Simulation summary

Formula; Space group; Case; Theory; Computed Eg [eV]; lab value
BaPb2Te3; P-3m1, #164; -; SCAN; 1.32; -
AuAlSnSe4; C2, #5; C2 ordering; DFT-HSE06; 0.90; -
cubic SrSnO3; Pm-3m, #221; (111)-plane biaxial strain: -1.5%; HSE03; 3.12; unstrained SrSnO3 (perovskite, Pnma): optical gap = 4.06 eV
Ba2CaTaO6; C2/m, #12; (001)-plane biaxial strain: +0.5%; BLYP; 0.00; -
BaSrZr2As4O16; C2/m; +3.6% shear strain between [010] and [001]; revPBE0; 6.31; -
CaGaF5; Immm, #71; -; DFT-PBEsol; 5.64; -
ordered Mg0.5Cd0.25Zn0.25S; P3m1, #156; (0001)-plane biaxial strain: -1.2%; DSH; 3.68; -
Mg2GaN; R-3m; -; LDA (VWN); 0.00; -